Relaxed structures from a DFT study of an ordered alloy with Sb on 1 of 16 Mo sites in Mo (Im-3m); neutral Mo15Sb cell of symmetry Pm-3m, in tension along [100]

They can include metastable forms, forms that only their symmetry keeps from distorting, and reference structures, such as a clean host or a free molecule. Many lattices were held, and may come from another functional.

The crystal with its guest (Mo15Sb), relaxed in r2SCAN with the lattice free:
{"group": "Pm-3m", "cell": {"a": 6.335}, "sites": [["Mo", "1b", 0.5, 0.5, 0.5], ["Mo", "3c", 0, 0.5, 0.5], ["Mo", "3d", 0, 0, 0.5], ["Mo", "8g", 0.2548, 0.2548, 0.2548], ["Sb", "1a", 0, 0, 0]]}

The crystal with its guest (Mo15Sb), relaxed in r2SCAN with its tensile strain held at 1% and its other strains free:
{"group": "P4/mmm", "cell": {"a": 6.316, "c": 6.398}, "sites": [["Mo", "1b", 0, 0, 0.5], ["Mo", "1c", 0.5, 0.5, 0], ["Mo", "1d", 0.5, 0.5, 0.5], ["Mo", "2e", 0, 0.5, 0.5], ["Mo", "2f", 0, 0.5, 0], ["Mo", "8r", 0.2547, 0.2547, 0.2551], ["Sb", "1a", 0, 0, 0]]}

The crystal with its guest (Mo15Sb), relaxed in r2SCAN with its tensile strain held at 2.5% and its other strains free:
{"group": "P4/mmm", "cell": {"a": 6.289, "c": 6.493}, "sites": [["Mo", "1b", 0, 0, 0.5], ["Mo", "1c", 0.5, 0.5, 0], ["Mo", "1d", 0.5, 0.5, 0.5], ["Mo", "2e", 0, 0.5, 0.5], ["Mo", "2f", 0, 0.5, 0], ["Mo", "8r", 0.2546, 0.2546, 0.2555], ["Sb", "1a", 0, 0, 0]]}

The crystal with its guest (Mo15Sb), relaxed in r2SCAN with its tensile strain held at 5% and its other strains free:
{"group": "P4/mmm", "cell": {"a": 6.246, "c": 6.651}, "sites": [["Mo", "1b", 0, 0, 0.5], ["Mo", "1c", 0.5, 0.5, 0], ["Mo", "1d", 0.5, 0.5, 0.5], ["Mo", "2e", 0, 0.5, 0.5], ["Mo", "2f", 0, 0.5, 0], ["Mo", "8r", 0.2542, 0.2542, 0.2565], ["Sb", "1a", 0, 0, 0]]}

The crystal with its guest (Mo15Sb), relaxed in r2SCAN with its tensile strain held at 7.5% and its other strains free:
{"group": "P4/mmm", "cell": {"a": 6.201, "c": 6.81}, "sites": [["Mo", "1b", 0, 0, 0.5], ["Mo", "1c", 0.5, 0.5, 0], ["Mo", "1d", 0.5, 0.5, 0.5], ["Mo", "2e", 0, 0.5, 0.5], ["Mo", "2f", 0, 0.5, 0], ["Mo", "8r", 0.2537, 0.2537, 0.2575], ["Sb", "1a", 0, 0, 0]]}

The crystal with its guest (Mo15Sb), relaxed in r2SCAN with its tensile strain held at 10% and its other strains free:
{"group": "P4/mmm", "cell": {"a": 6.153, "c": 6.968}, "sites": [["Mo", "1b", 0, 0, 0.5], ["Mo", "1c", 0.5, 0.5, 0], ["Mo", "1d", 0.5, 0.5, 0.5], ["Mo", "2e", 0, 0.5, 0.5], ["Mo", "2f", 0, 0.5, 0], ["Mo", "8r", 0.2532, 0.2532, 0.2586], ["Sb", "1a", 0, 0, 0]]}

The crystal with its guest (Mo15Sb), relaxed in r2SCAN with its tensile strain held at 12.5% and its other strains free:
{"group": "P4/mmm", "cell": {"a": 6.101, "c": 7.126}, "sites": [["Mo", "1b", 0, 0, 0.5], ["Mo", "1c", 0.5, 0.5, 0], ["Mo", "1d", 0.5, 0.5, 0.5], ["Mo", "2e", 0, 0.5, 0.5], ["Mo", "2f", 0, 0.5, 0], ["Mo", "8r", 0.2527, 0.2527, 0.26], ["Sb", "1a", 0, 0, 0]]}

The crystal with its guest (Mo15Sb), relaxed in r2SCAN with its tensile strain held at 15% and its other strains free:
{"group": "P4/mmm", "cell": {"a": 6.045, "c": 7.285}, "sites": [["Mo", "1b", 0, 0, 0.5], ["Mo", "1c", 0.5, 0.5, 0], ["Mo", "1d", 0.5, 0.5, 0.5], ["Mo", "2e", 0, 0.5, 0.5], ["Mo", "2f", 0, 0.5, 0], ["Mo", "8r", 0.2522, 0.2522, 0.262], ["Sb", "1a", 0, 0, 0]]}

The crystal with its guest (Mo15Sb), relaxed in r2SCAN with its tensile strain held at 17.5% and its other strains free:
{"group": "P4/mmm", "cell": {"a": 5.978, "c": 7.443}, "sites": [["Mo", "1b", 0, 0, 0.5], ["Mo", "1c", 0.5, 0.5, 0], ["Mo", "1d", 0.5, 0.5, 0.5], ["Mo", "2e", 0, 0.5, 0.5], ["Mo", "2f", 0, 0.5, 0], ["Mo", "8r", 0.2523, 0.2523, 0.2619], ["Sb", "1a", 0, 0, 0]]}

The crystal with its guest (Mo15Sb), relaxed in r2SCAN with its tensile strain held at 13.7% and its other strains free:
{"group": "P4/mmm", "cell": {"a": 6.075, "c": 7.202}, "sites": [["Mo", "1b", 0, 0, 0.5], ["Mo", "1c", 0.5, 0.5, 0], ["Mo", "1d", 0.5, 0.5, 0.5], ["Mo", "2e", 0, 0.5, 0.5], ["Mo", "2f", 0, 0.5, 0], ["Mo", "8r", 0.2524, 0.2524, 0.261], ["Sb", "1a", 0, 0, 0]]}

The crystal with its guest (Mo15Sb), relaxed in PBEsol with the lattice free:
{"group": "Pm-3m", "cell": {"a": 6.293}, "sites": [["Mo", "1b", 0.5, 0.5, 0.5], ["Mo", "3c", 0, 0.5, 0.5], ["Mo", "3d", 0, 0, 0.5], ["Mo", "8g", 0.2548, 0.2548, 0.2548], ["Sb", "1a", 0, 0, 0]]}

The crystal with its guest (Mo15Sb), relaxed in PBEsol with its tensile strain held at 1% and its other strains free:
{"group": "P4/mmm", "cell": {"a": 6.275, "c": 6.356}, "sites": [["Mo", "1b", 0, 0, 0.5], ["Mo", "1c", 0.5, 0.5, 0], ["Mo", "1d", 0.5, 0.5, 0.5], ["Mo", "2e", 0, 0.5, 0.5], ["Mo", "2f", 0, 0.5, 0], ["Mo", "8r", 0.2547, 0.2547, 0.2551], ["Sb", "1a", 0, 0, 0]]}

The crystal with its guest (Mo15Sb), relaxed in PBEsol with its tensile strain held at 2.5% and its other strains free:
{"group": "P4/mmm", "cell": {"a": 6.247, "c": 6.451}, "sites": [["Mo", "1b", 0, 0, 0.5], ["Mo", "1c", 0.5, 0.5, 0], ["Mo", "1d", 0.5, 0.5, 0.5], ["Mo", "2e", 0, 0.5, 0.5], ["Mo", "2f", 0, 0.5, 0], ["Mo", "8r", 0.2545, 0.2545, 0.2556], ["Sb", "1a", 0, 0, 0]]}

The crystal with its guest (Mo15Sb), relaxed in PBEsol with its tensile strain held at 5% and its other strains free:
{"group": "P4/mmm", "cell": {"a": 6.201, "c": 6.608}, "sites": [["Mo", "1b", 0, 0, 0.5], ["Mo", "1c", 0.5, 0.5, 0], ["Mo", "1d", 0.5, 0.5, 0.5], ["Mo", "2e", 0, 0.5, 0.5], ["Mo", "2f", 0, 0.5, 0], ["Mo", "8r", 0.2541, 0.2541, 0.2565], ["Sb", "1a", 0, 0, 0]]}

The crystal with its guest (Mo15Sb), relaxed in PBEsol with its tensile strain held at 7.5% and its other strains free:
{"group": "P4/mmm", "cell": {"a": 6.155, "c": 6.765}, "sites": [["Mo", "1b", 0, 0, 0.5], ["Mo", "1c", 0.5, 0.5, 0], ["Mo", "1d", 0.5, 0.5, 0.5], ["Mo", "2e", 0, 0.5, 0.5], ["Mo", "2f", 0, 0.5, 0], ["Mo", "8r", 0.2535, 0.2535, 0.2575], ["Sb", "1a", 0, 0, 0]]}

The crystal with its guest (Mo15Sb), relaxed in PBEsol with its tensile strain held at 10% and its other strains free:
{"group": "P4/mmm", "cell": {"a": 6.105, "c": 6.923}, "sites": [["Mo", "1b", 0, 0, 0.5], ["Mo", "1c", 0.5, 0.5, 0], ["Mo", "1d", 0.5, 0.5, 0.5], ["Mo", "2e", 0, 0.5, 0.5], ["Mo", "2f", 0, 0.5, 0], ["Mo", "8r", 0.2531, 0.2531, 0.2587], ["Sb", "1a", 0, 0, 0]]}

The crystal with its guest (Mo15Sb), relaxed in PBEsol with its tensile strain held at 15% and its other strains free:
{"group": "P4/mmm", "cell": {"a": 5.994, "c": 7.237}, "sites": [["Mo", "1b", 0, 0, 0.5], ["Mo", "1c", 0.5, 0.5, 0], ["Mo", "1d", 0.5, 0.5, 0.5], ["Mo", "2e", 0, 0.5, 0.5], ["Mo", "2f", 0, 0.5, 0], ["Mo", "8r", 0.2524, 0.2524, 0.2618], ["Sb", "1a", 0, 0, 0]]}

The crystal with its guest (Mo15Sb), relaxed in PBEsol with its tensile strain held at 12.5% and its other strains free:
{"group": "P4/mmm", "cell": {"a": 6.052, "c": 7.08}, "sites": [["Mo", "1b", 0, 0, 0.5], ["Mo", "1c", 0.5, 0.5, 0], ["Mo", "1d", 0.5, 0.5, 0.5], ["Mo", "2e", 0, 0.5, 0.5], ["Mo", "2f", 0, 0.5, 0], ["Mo", "8r", 0.2526, 0.2526, 0.2604], ["Sb", "1a", 0, 0, 0]]}

The crystal with its guest (Mo15Sb), relaxed in RPBE with the lattice free:
{"group": "Pm-3m", "cell": {"a": 6.385}, "sites": [["Mo", "1b", 0.5, 0.5, 0.5], ["Mo", "3c", 0, 0.5, 0.5], ["Mo", "3d", 0, 0, 0.5], ["Mo", "8g", 0.255, 0.255, 0.255], ["Sb", "1a", 0, 0, 0]]}

The crystal with its guest (Mo15Sb), relaxed in RPBE with its tensile strain held at 1% and its other strains free:
{"group": "P4/mmm", "cell": {"a": 6.367, "c": 6.449}, "sites": [["Mo", "1b", 0, 0, 0.5], ["Mo", "1c", 0.5, 0.5, 0], ["Mo", "1d", 0.5, 0.5, 0.5], ["Mo", "2e", 0, 0.5, 0.5], ["Mo", "2f", 0, 0.5, 0], ["Mo", "8r", 0.2549, 0.2549, 0.2552], ["Sb", "1a", 0, 0, 0]]}

The crystal with its guest (Mo15Sb), relaxed in RPBE with its tensile strain held at 2.5% and its other strains free:
{"group": "P4/mmm", "cell": {"a": 6.339, "c": 6.545}, "sites": [["Mo", "1b", 0, 0, 0.5], ["Mo", "1c", 0.5, 0.5, 0], ["Mo", "1d", 0.5, 0.5, 0.5], ["Mo", "2e", 0, 0.5, 0.5], ["Mo", "2f", 0, 0.5, 0], ["Mo", "8r", 0.2547, 0.2547, 0.2557], ["Sb", "1a", 0, 0, 0]]}

The crystal with its guest (Mo15Sb), relaxed in RPBE with its tensile strain held at 5% and its other strains free:
{"group": "P4/mmm", "cell": {"a": 6.293, "c": 6.705}, "sites": [["Mo", "1b", 0, 0, 0.5], ["Mo", "1c", 0.5, 0.5, 0], ["Mo", "1d", 0.5, 0.5, 0.5], ["Mo", "2e", 0, 0.5, 0.5], ["Mo", "2f", 0, 0.5, 0], ["Mo", "8r", 0.2542, 0.2542, 0.2567], ["Sb", "1a", 0, 0, 0]]}

The crystal with its guest (Mo15Sb), relaxed in RPBE with its tensile strain held at 7.5% and its other strains free:
{"group": "P4/mmm", "cell": {"a": 6.247, "c": 6.864}, "sites": [["Mo", "1b", 0, 0, 0.5], ["Mo", "1c", 0.5, 0.5, 0], ["Mo", "1d", 0.5, 0.5, 0.5], ["Mo", "2e", 0, 0.5, 0.5], ["Mo", "2f", 0, 0.5, 0], ["Mo", "8r", 0.2537, 0.2537, 0.2577], ["Sb", "1a", 0, 0, 0]]}

The crystal with its guest (Mo15Sb), relaxed in RPBE with its tensile strain held at 10% and its other strains free:
{"group": "P4/mmm", "cell": {"a": 6.198, "c": 7.024}, "sites": [["Mo", "1b", 0, 0, 0.5], ["Mo", "1c", 0.5, 0.5, 0], ["Mo", "1d", 0.5, 0.5, 0.5], ["Mo", "2e", 0, 0.5, 0.5], ["Mo", "2f", 0, 0.5, 0], ["Mo", "8r", 0.2532, 0.2532, 0.2591], ["Sb", "1a", 0, 0, 0]]}

The crystal with its guest (Mo15Sb), relaxed in RPBE with its tensile strain held at 15% and its other strains free:
{"group": "P4/mmm", "cell": {"a": 6.088, "c": 7.343}, "sites": [["Mo", "1b", 0, 0, 0.5], ["Mo", "1c", 0.5, 0.5, 0], ["Mo", "1d", 0.5, 0.5, 0.5], ["Mo", "2e", 0, 0.5, 0.5], ["Mo", "2f", 0, 0.5, 0], ["Mo", "8r", 0.2524, 0.2524, 0.2625], ["Sb", "1a", 0, 0, 0]]}

The crystal with its guest (Mo15Sb), relaxed in RPBE with its tensile strain held at 17.5% and its other strains free:
{"group": "P4/mmm", "cell": {"a": 6.017, "c": 7.503}, "sites": [["Mo", "1b", 0, 0, 0.5], ["Mo", "1c", 0.5, 0.5, 0], ["Mo", "1d", 0.5, 0.5, 0.5], ["Mo", "2e", 0, 0.5, 0.5], ["Mo", "2f", 0, 0.5, 0], ["Mo", "8r", 0.2526, 0.2526, 0.262], ["Sb", "1a", 0, 0, 0]]}

The crystal with its guest (Mo15Sb), relaxed in RPBE with its tensile strain held at 12.5% and its other strains free:
{"group": "P4/mmm", "cell": {"a": 6.145, "c": 7.184}, "sites": [["Mo", "1b", 0, 0, 0.5], ["Mo", "1c", 0.5, 0.5, 0], ["Mo", "1d", 0.5, 0.5, 0.5], ["Mo", "2e", 0, 0.5, 0.5], ["Mo", "2f", 0, 0.5, 0], ["Mo", "8r", 0.2527, 0.2527, 0.2609], ["Sb", "1a", 0, 0, 0]]}
